First-principles data

| Formula | Space group | Case | experiment | Functional | Result |
|---|---|---|---|---|---|
| CaF2 | Fm-3m | (111) surface, 6.2 Å film | bulk CaF2 (fluorite, Fm-3m): smallest direct gap = 11.7 eV (single crystal, Γ15-Γ1 interband transition, above exciton peak, reflection spectra) | DFT-PBEsol | calculated smallest direct gap 6.901 eV |
| HfSnGe2O8 | I-4 | - | - | DFT-r2SCAN | volume 10.3 A^3/atom |
| ScTeCl | - | sheet, +1% in-plane biaxial strain | - | DFT-HSE06 | calculated largest E_g near the Fermi energy 1.773 eV; calculated electronic gap between occupied and empty levels 1.773 eV |
| W₂MoSi₆ | C222 | (0 0 1) face, d_slab = 6.6 Å | - | DFT-PBE | electron work function 4.42 eV |